Calculated properties

Q: What does LC-ωPBE-D3(BJ)/SMD//B3LYP-D4 give for the aqueous cleavage of the Si-H bond of SiH2(CH3)-H (a cluster model of hydrogen-rich SiC or SiCO) by HF (extra explicit H2O: 3, etchant: 1 mol/L, pathway: direct, no adduct) (remark: this method missed its lab check)?
A: The overall free-energy barrier ΔG‡ (25 °C, largest climb from the reactants or any earlier minimum) is 97.9 kJ/mol and the log10 of the per-bond transition state theory rate in s⁻¹ at 25 °C in 1 M etchant is -4.4.

Q: What does LAK on r²SCAN geometries give for R3m InGaZnO4 with Lu substituted for 6.25% of the Ga atoms (7.7×10²⁰ cm⁻³) (Ga and Zn on separate crystal planes, periodically arranged neutral dopants, cell fixed to the undoped r2SCAN one, spin-orbit interaction omitted) (remark: not checked against measurements)?
A: The ΔE_VBM (doped minus undoped, host cores aligned) is 0.007 eV, the unfolded spectral weight of the valence band maximum is 99 %, the Lu-projected weight of the valence-band edge is 0.2 %, the doping-induced conduction band edge shift (aligned at the host cores) is 0.067 eV, the spectral weight retained by the conduction band edge is 98 % and the Lu-projected weight of the conduction-band edge is 0.9 %.

Q: What does rev-vdW-DF2//r²SCAN+rVV10 give for the etch step NF3(g) → 3 F (each on 1 Ga) + N (on 1 N), which frees N2, with the surface's Ga-N formed, and Ga-N and Ga-N parted (NF3 breaking its N-F bond) on bare GaN(10-10) (0.99 nm² cell) (remark: not checked against measurements)?
A: The energy barrier from the adsorbed reactants to the transition state is 0.04 eV, the relative TS energy (separated reactants = 0) is -0.24 eV, the energy barrier for the reverse reaction is 7.39 eV and the ΔE‡_overall (maximum of Ej − Ei with state j after state i) is 0.04 eV.

Task: estimate the HSE06 on r²SCAN geometries result for a Ga atom (bonded to 4 O; 3.81 Å from the defect) at interstitial H (charge -1; as H on metal; nearest metals Ga at 1.6 Å, Ga at 1.8 Å, Ga at 3.3 Å, Ga at 3.3 Å and Ga at 3.4 Å) in Ga2O3 (amorphous) (remark: such values missed their lab check; a learned potential made the glass; usually not the lowest form at this charge).
Answer: ⁷¹Ga quadrupole coupling constant (C_Q) 13.9 MHz

Task: estimate the r2SCAN meta-GGA result for an O atom (bonded to 3 In and 1 Zn; 2.87 Å from the defect) at an O vacancy (charge +2; the missing O was bonded to 4 In; nearest metals In at 2.3 Å, In at 2.4 Å, In at 2.5 Å, In at 2.8 Å and Zn at 3.4 Å) in amorphous In-Zn oxide (In:Zn = 2:1) (remark: such values missed their lab check; a learned potential made the glass).
Answer: C_Q(¹⁷O) -3.55 MHz and asymmetry ηQ of the quadrupole coupling tensor 0.18

Q: What does r²SCAN+rVV10 give for the band of the rock of AsH2 bonded to Si (one mode per cell) at the reacting site after the step AsH3(g) → AsH2* + H* (at an adatom and the nearest rest atom (bare Si and bare Si)) on clean Si(111)-2×2 with adatoms (1.5 nm² cell) (remark: not checked against measurements; the product may have lower forms)?
A: The IR intensity per cell with the field normal to the surface is 0.0 km/mol.

Task: estimate the RPBE on rescaled PBEsol geometries result for a free-standing 2.2 nm thick (111) film of Ni (No. 225) (11-layer slab at 300 K, current in the [10-1] direction) (remark: not checked against measurements).
Answer: conductance per unit width in the ballistic limit (Fermi energy shifted by -0.2 eV) 44.3 G₀/nm, conductance per unit width in the ballistic limit (Fermi energy shifted by -0.1 eV) 44.2 G₀/nm, conductance per unit width in the ballistic limit (Fermi energy shifted by +0.1 eV) 45.9 G₀/nm and conductance per unit width in the ballistic limit (Fermi energy shifted by +0.2 eV) 41.3 G₀/nm

Task: estimate the r2SCAN meta-GGA result for Ta substituting for Al at the Σ5 (310)[001] symmetric tilt grain boundary in CsCl-type RhAl (substituting for Al 1.3 Å from the boundary plane, one solute atom per 0.84 nm²) (remark: not checked against measurements).
Answer: impurity segregation energy with respect to a substitutional lattice site in bulk RhAl (negative if bound) -0.23 eV

Task: estimate the RPBE//rev-vdW-DF2 result for dissociation of adsorbed SiH3Cl into SiH2Cl* and H* on Si-terminated Mo3Si(110) bearing 3.7 PF3 per nm² (1.35 nm² of surface per periodic cell) (remark: the layer rearranges into a higher form than its reference, and a lower one may exist; the reactant is unbound in this method, so this means little).
Answer: intrinsic activation energy of the surface step, from the adsorbed reactant 0.28 eV

Q: What does LAK on r²SCAN geometries give for an O atom (bonded to 2 In and 2 Zn; 3.34 Å from the defect) at an O vacancy (charge +2; the missing O was bonded to 3 In and 1 Zn; nearest metals Zn at 1.8 Å, In at 2.5 Å, In at 2.7 Å, In at 2.7 Å and Zn at 3.0 Å) in indium zinc oxide (amorphous, 1 In per 1 Zn) (remark: such values missed their lab check; a learned potential made the glass; includes a lasting rearrangement of the glass)?
A: The C_Q(¹⁷O) is -2.75 MHz.

Task: estimate the r2SCAN meta-GGA result for a Ga atom (bonded to 4 O; 3.52 Å from the defect) at an O vacancy (charge +2; the missing O was bonded to 3 Ga and 1 Zn; nearest metals Zn at 2.3 Å, Ga at 2.4 Å, Ga at 2.5 Å, Ga at 2.6 Å and Ga at 3.2 Å) in gallium zinc oxide (amorphous, 5 Ga per 1 Zn) (remark: such values missed their lab check; a learned potential made the glass; includes a lasting rearrangement of the glass).
Answer: ⁷¹Ga quadrupole coupling constant (C_Q) -14.9 MHz and asymmetry ηQ of the quadrupole coupling tensor 0.64

Q: What does DFT (PBEsol) give for diffusion of the pair of substitutional Ag and a vacancy on Al sites along the Σ5 (210)[001] symmetric tilt grain boundary in L12 Al3Sc (remark: not checked against measurements)?
A: The energy of the defect at the boundary minus that of the same defect in bulk Al3Sc is -1.41 eV.

Q: What does RPBE ΔSCF on r²SCAN+rVV10 geometries give for a surface Ta atom (bonded to 10 Ta, and to 3 C and Ru of the adsorbate; 0.1 Å above the adsorbate-free surface's top heavy atom) beside reacted Ru(EtCp)2 (split into C14H17Ru (on Ta) and H (on Ta)) on adsorbate-free Ta(110) (areal coverage of 0.81 per square nanometer) (remark: its lab check passed, but had no case like this; other products may be lower)?
A: The Ta 4f7/2 BE (vs. EF, one-point calibration to experiment) is 22.20 eV and the Ta 4f7/2 binding energy shift relative to the substrate peak is 0.63 eV.

Q: What does r2SCAN meta-GGA give for an O atom (neighbours Ga at 1.84 Å (which has 4 O), Zn at 1.90 Å (4 O), Zn at 1.91 Å (4 O); 3.25 Å from the defect) at an O vacancy (charge 0; the missing O was bonded to 2 In and 1 Ga; nearest metals In at 1.3 Å, In at 1.8 Å, Ga at 2.9 Å, Zn at 3.3 Å and Zn at 3.5 Å) in In-Ga-Zn oxide (amorphous, 1:3:2 metal atomic ratio) (remark: such values missed their lab check; a learned potential made the glass)?
A: The C_Q(¹⁷O) is 3.74 MHz and the asymmetry ηQ of the quadrupole coupling tensor is 0.60.

Task: estimate the BEEF-vdW on rescaled rev-vdW-DF2 geometries result for F in-diffusion at hexagonal MoSi2(10-11) with Si termination (weakest-bound atom of a 9.8 atoms/nm² F adlayer (7 per supercell), from its preferred adsorption site to its preferred subsurface site in the top 2.15 Å, others still adsorbed) (remark: not checked against measurements; metastable, as a structure with a displaced host atom lies lower; a whole plane shifted sideways, so it may depend on the slab's size; the saddle leads to a state with another adatom moved; not the effective barrier, as the route passes a lower minimum that would trap the atom).
Answer: energy of the saddle point relative to the starting site, without zero-point energy 4.09 eV

Q: What does r²SCAN-D4/SMD//B3LYP-D4 give for the aqueous cleavage of the Si-O bond of SiF-O at a corner of the prism Si6O9, on the edge between its two triangles, whose other corners bear H (a cluster model of SiO2) by F⁻ (associative attack at 1 molar etchant, with 3 more water molecules included explicitly) (remark: this method missed its lab check)?
A: The ΔGPC relative to isolated reactants (T = 25 °C) is -11.8 kJ/mol.

Q: What does r²SCAN+rVV10//rev-vdW-DF2 give for the reaction RuOF4* → RuOF3* + F* on Ru(0001) precovered with 11.8 H per nm² (1.02 nm² cell) (remark: the same calculation in rev-vdW-DF2 missed its lab check on clean surfaces' barriers)?
A: The intrinsic activation energy of the surface step, from the adsorbed reactant is 0.05 eV, the apparent activation energy relative to the gas-phase reactant is -3.61 eV and the ΔΔE_TS (covered − clean, each vs. gas phase) is 1.48 eV.

Q: What does HISS give for extra H atom at an interstitial site near the amorphous Al2O3/amorphous Si3N4 interface (d = 3.8 Å from interface 2 into a-Si3N4, bonding: 1 N (q = +1), 1 Si (q = -1), EF = VBM of a-Si3N4, reference: molecular H2) (remark: one site in one model; not converged with the cell's size; its depth differs with its charge; not checked against measurements)?
A: The ΔEf, charge state -1 is 2.51 eV.

Q: What does harmonic transition-state theory on rev-vdW-DF2 give for the reaction SiFI3* → SiI3* + F* on Si-terminated HfSi(210) (axes b < c < a) (remark: this method missed its lab check on barriers; it probably has a faster way to split)?
A: The log10 of the reaction probability per incident gas molecule at 300 °C is 0.0.

Task: estimate the r²SCAN-D4//ωB97X-D3(BJ) result for the gas-phase oxidative addition Ru(tmm)(CO)2 + H2S → RuH(tmm)(SH)(CO)2 (tmm: trimethylenemethane) (remark: the same calculation in ωB97M-V missed its lab check on transition metals' reaction enthalpies; a species has a lower, rearranged form; a species is a high-lying triplet, not what would really form).
Answer: 298 K reaction enthalpy 49.0 kJ/mol

Task: estimate the HSE06 hybrid DFT result for substitutional B on the C site with added H near the SiO2/4H-SiC{0001} interface (depth 1.3 Å in the 4H-SiC, SiO2 on Si-face (0001), interface 1) (remark: one site in one model; its depth differs with its charge; not checked against measurements).
Answer: passivation energy E_pass vs. H2 molecules at EF = Ev + Eg/2 of 4H-SiC (exothermic if negative) -0.11 eV

Q: What does transition-state theory on RPBE with PBEsol's prefactor give for a single Mo adatom on Cu(100) with Cr in a quarter of its top layer (remark: not checked against measurements; functionals disagree on its spin; the added element's arrangement is assumed)?
A: The adatom hop rate per path along the easy diffusion direction at 25 °C is 0.00011 s⁻¹, the adatom hop rate per path along the easy diffusion direction at 100 °C is 0.29 s⁻¹, the adatom hop rate per path along the easy diffusion direction at 250 °C is 2200 s⁻¹ and the adatom hop rate per path along the easy diffusion direction at 400 °C is 300000 s⁻¹.

Task: estimate the PBEsol on rescaled r²SCAN geometries result for C trapped at a vacancy of Ru in RuO2 (P42/mnm) (C next to 3 O) (remark: not checked against measurements; run without spin, though r2SCAN would give the crystal moments).
Answer: interstitial C–vacancy binding energy without zero-point correction (positive = attractive) 4.08 eV and energy released when the vacancy captures an interstitial C atom (positive if exothermic, with r²SCAN zero-point correction) 4.08 eV

Task: estimate the HSE06 hybrid DFT result for P on In's site next to Si on In's site in zinc-blende InP (F-43m) (in its lowest form at each charge) (remark: the pair may not be bound).
Answer: change in charged-state formation energy at EF = VBM, q = +3, hydrostatic ΔV/V = -1.5% -166 meV, change in charged-state formation energy at EF = VBM, q = +3, hydrostatic ΔV/V = +1.5% 156 meV, strain-induced change in formation energy of the defect in charge state +3 with the Fermi level at the valence band maximum, most favourable orientation, (001) biaxial strain of -2% -31 meV, strain-induced change in formation energy of the defect in charge state +3 with the Fermi level at the valence band maximum, most favourable orientation, (001) biaxial strain of +2% 547 meV, formation enthalpy change of the defect in charge state +3 with uniaxial loading along [110] to -1% strain, preferred orientation, Fermi energy at the valence-band edge 90 meV and formation enthalpy change of the defect in charge state +3 with uniaxial loading along [110] to +1% strain, preferred orientation, Fermi energy at the valence-band edge 140 meV